First-principles data

[r²SCAN + Landauer transport] Mo at the Σ3(112)[11̄0] symmetric tilt GB in fcc Cu, substituting for Cu, 1.6 solute atoms per nm² (remark: this method missed its lab check on pure metals' clean boundaries; what a magnetic solute adds depends strongly on the functional; the functionals differ on the solute's moment; may not be converged): RA_↑ = 1.04 fΩ m², spin-down resistance-area product = 1.18 fΩ m²
[r²SCAN + Landauer transport] (011)-twinned MnP-type NiSi with Si replaced by Co at the twin boundary, 3.01 solute atoms per nm² (remark: this method missed its lab check on pure metals' clean boundaries; the solute hardly binds there; the solute's site lies off the boundary plane; what a magnetic solute adds depends strongly on the functional; may not be converged): RA_↑ = 6.04 fΩ m², spin-down resistance-area product = 5.26 fΩ m²
[r²SCAN + Landauer transport] Mn at the Σ9 (114)[11̄0] symmetric tilt grain boundary in fcc Rh, substituting for Rh, 3.26 solute atoms per nm² (remark: this method missed its lab check on pure metals' clean boundaries; what a magnetic solute adds depends strongly on the functional; may not be converged): RA_↑ = 1.12 fΩ m², spin-down resistance-area product = 1.17 fΩ m²
[r²SCAN + Landauer transport] bcc-Mo Σ17(530)[001] STGB (solute: Mn), substituting for Mo, 1.15 solute atoms per nm² (remark: this method missed its lab check on pure metals' clean boundaries; what a magnetic solute adds depends strongly on the functional; the functionals differ on the solute's moment; may not be converged): RA_↑ = 1.65 fΩ m², spin-down resistance-area product = 1.60 fΩ m²
[r²SCAN + Landauer transport] Σ5 (210)[001] symmetric tilt GB in CsCl-type RuAl with Mn on Al sites, 0.84 solute atoms per nm² (remark: this method missed its lab check on pure metals' clean boundaries; what a magnetic solute adds depends strongly on the functional; may not be converged): RA_↑ = 3.75 fΩ m², spin-down resistance-area product = 3.77 fΩ m²